DFT results

Compound; Space group; Theory; Result
Rb3CoF6; C2/m; r2SCAN+U; "electron DOS mass m_de 26 m₀; effective density of states in the conduction band at 300 K 3.3e+21 cm⁻³; energy of the next same-spin conduction band above the lowest conduction band 0.19 eV; density-of-states mass m_d* for holes 23 m₀; effective density of states at the valence band edge at 300 K 2.8e+21 cm⁻³; energy separation to the next valence band of the same spin 0.06 eV"
K2CeCdO4; P2/m; r2SCAN; "electron DOS mass m_de 18 m₀; effective density of states in the conduction band at 300 K 1.9e+21 cm⁻³; energy of the next conduction band above the lowest one 0.19 eV; effective mass (holes) 2.7 m₀; density-of-states mass m_d* for holes 3.2 m₀; effective density of states at the valence band edge at 300 K 1.4e+20 cm⁻³"